{"compound": "MgSO4", "space_group": "Cmcm", "system": "+3.6% shear strain between [010] and [100]", "method": "DFT-PBE", "mean nearest-neighbor separation [Å]": 1.574, "min. O–1NN distance [Å]": 1.466, "distance from oxygen to the furthest atom in its first coordination sphere [Å]": 1.513}
{"compound": "Pd2Ni2GeSi", "space_group": "P-6", "system": "under +3.6% shear between [0001] and [1-100]", "method": "DFT-PBE", "mean nearest-neighbor separation [Å]": 2.392, "min. Ge–1NN distance [Å]": 2.387, "distance from germanium to the furthest atom in its first coordination sphere [Å]": 2.726}
{"compound": "ScAlO3", "space_group": "Cm", "system": "+2% biaxial strain in the (100) plane, other dimensions held", "method": "DFT-PBE", "mean nearest-neighbor separation [Å]": 1.895, "min. O–1NN distance [Å]": 1.846, "distance from oxygen to the furthest atom in its first coordination sphere [Å]": 2.219}
{"compound": "Mo3S5Te", "system": "sheet, on the lattice of Hf3S5Te", "method": "DFT-PBE", "mean nearest-neighbor separation [Å]": 2.401, "geometric thickness (center to center of the outermost atoms) [Å]": 2.831, "⟨d⟩ from the Mo site to its 5 NNs [Å]": 2.517}
{"compound": "Fe3Sn", "space_group": "P6_3/mmc", "system": "using the Fe3Ge cell parameters", "method": "DFT-PBEsol", "mean nearest-neighbor separation [Å]": 2.434, "⟨d⟩ from the Sn site to its 12 NNs [Å]": 2.566}
{"compound": "Zn3SSeTe", "space_group": "P3m1", "system": "+1.5% biaxial strain in the (0001) plane, other dimensions held", "method": "DFT-PBE", "mean nearest-neighbor separation [Å]": 2.476, "min. Zn–1NN distance [Å]": 2.359, "distance from zinc to the furthest atom in its first coordination sphere [Å]": 2.676}
{"compound": "ZrTiSi2", "space_group": "Pmn21", "system": "+1% biaxial strain in the (001) plane, other dimensions held", "method": "DFT-PBE", "mean nearest-neighbor separation [Å]": 2.561, "min. Si–1NN distance [Å]": 2.460, "distance from silicon to the furthest atom in its first coordination sphere [Å]": 2.965}
{"compound": "Ge3Si2C", "space_group": "Cm", "system": "under +3% shear between [001] and [010]", "method": "DFT-PBEsol", "mean nearest-neighbor separation [Å]": 2.118, "min. C–1NN distance [Å]": 1.886, "distance from carbon to the furthest atom in its first coordination sphere [Å]": 2.120}
{"compound": "ZrSn3S7Te", "space_group": "R3m", "system": "on the lattice of TiSn3S7Te", "method": "DFT-PBE", "mean nearest-neighbor separation [Å]": 2.612, "⟨d⟩ from the Zr site to its 6 NNs [Å]": 2.577}
{"compound": "SnGeSe2", "system": "sheet, in-plane strain: +2.4%, biaxial", "method": "DFT-PBE", "mean nearest-neighbor separation [Å]": 2.623, "geometric thickness (center to center of the outermost atoms) [Å]": 2.666, "min. Ge–1NN distance [Å]": 2.541, "distance from germanium to the furthest atom in its first coordination sphere [Å]": 2.702}
{"compound": "cubic Cs3AlF6", "space_group": "Fm-3m", "system": "+2% uniaxial strain along [111], other dimensions held", "method": "DFT-PBEsol", "mean nearest-neighbor separation [Å]": 2.218, "min. Cs–1NN distance [Å]": 2.810, "distance from cesium to the furthest atom in its first coordination sphere [Å]": 3.409}
{"compound": "HfMo3N4", "space_group": "P-3m1", "system": "under +2.25% shear between [1-100] and [0001]", "method": "DFT-PBEsol", "mean nearest-neighbor separation [Å]": 2.159, "min. N–1NN distance [Å]": 2.143, "distance from nitrogen to the furthest atom in its first coordination sphere [Å]": 2.258}